crystal & space group & theory & formation energy [eV atom⁻¹] \\
\hline
Mn$_3$CuZn & I4mm & DFT (r2SCAN) & -0.1 \\
Ca$_3$Ta$_2$O$_8$ & P1 & DFT (r2SCAN) & -3.3 \\
TlBaBiSnTe$_5$ & Cmc2$_1$ & r2SCAN+rVV10 & -0.7 \\
BeFeCl$_5$ & C2/c & r2SCAN+U & -1.2 \\